Q: What does GFN1-xTB (tight binding) give for zinc blende GaN (-2.4% axial strain along [110] at fixed cross-section)?
A: The strain energy per atom is 4.327 meV/atom and the uniaxial stress (tension positive) is -4.556 GPa.

Q: What does GFN1-xTB (tight binding) give for In3Ga4AlN8 (space group Pm)?
A: The volume per atom is 14.3 A^3/atom.